Cu1 Lu1 Se3 Sr1 in Cmcm, no. 63, sulfur atom occupying a selenium lattice site (5-fold site), 1 in 18 by SOGGA (remark: doubtful: it includes the strain energy of another functional's geometry) => substitutional energy -0.3 eV
Ag1 La1 Se1 Te1(11-20) slab in R-3m, no. 166, 7.1 Å film by PBEsol => EA 3.1 eV
Co4 In1 S8 in F-43m, no. 216, neutral indium-on-sulfur antisite defect (4-fold site), 26-atom cell by PBEsol => DOS near EF (about ±0.4 eV) 0.473 states/eV per atom
Cd3Hg2STe4 in R3m, (11-20) surface, 4.5 Å film by HSE06 => ionization potential 5.8 eV
Cd3 Mg1 Se1 Te3 in Amm2, no. 38, bromine atom occupying a selenium lattice site, 1 in 4 by r2SCAN+D3(BJ) => substitutional energy 0.8 eV
KAuH3 in I4/mmm, Cu substituting for Au (4-fold site), 1 in 8 by GW (G0W0 from r2SCAN) => calculated max. energy gap near EF 1.517 eV, calculated energy gap between occupied and unoccupied states 1.517 eV
AlSb (aluminum antimonide) in P42/mnm, no. 136, (100) face, 15.0 Å film by BLYP (remark: doubtful: it includes the strain energy of another functional's geometry) => surface energy 0.4 J/m^2
N1 Sc3 Si1, (100) surface slab, about 9 Å thick (on the ordered crystal's own axes), with Lu for the outermost Sc by HSE03+SOC => DOS near EF (about ±0.2 eV) 0.698 states/eV per atom
Be1 Mg1 Se2 in Cm, no. 8, arsenic atom occupying a selenium lattice site (next to 1 Be), 1 in 24 by PBEsol0 (remark: doubtful) => calculated max. energy gap near EF 1.964 eV
LaY4P5 in Immm, (010) surface, 11.4 Å film by optB88-vdW => DOS near EF (about ±0.2 eV) 0.074 states/eV per atom
Ti4Ru5Al in P4/mmm by HSE12s => DOS near EF (about ±0.4 eV) 0.198 states/eV per atom, GH 134.8 GPa, aggregate Young's modulus Y (VRH) 342.5 GPa, elastic tensor component C11 491.1 GPa, elastic tensor component C12 130.1 GPa, elastic tensor component C13 128.3 GPa
Co2 Cr2 Nb1 V3 in I4mm, no. 107 by r²SCAN (remark: doubtful) => DOS near EF (about ±0.4 eV) 0.740 states/eV per atom, spin polarization ratio near the Fermi energy 66.29 %, GH 61.71 GPa, aggregate Young's modulus Y (VRH) 164.5 GPa, largest local magnetic moment (spin contribution) 1.362 μB, Poisson's ratio from the Hill-averaged bulk and shear moduli 0.332